formula; case; theory; remark; C 1s binding energy shift with respect to the corresponding site in the pristine bulk [eV]; C 1s core-level binding energy shift relative to the average over C sites in the perfect crystal [eV]
4H-silicon carbide; B-on-Si substitution (BSi), 4H polytype, charge -1, on the Si site with 4 C at 1.89 to 1.90 Å, atom: C with 1 B at 1.78 Å and 3 Si at 1.88 Å, 1.8 Å from the defect; HSE06 ΔSCF on r2SCAN geometries; such values missed their lab check; -0.65; -0.68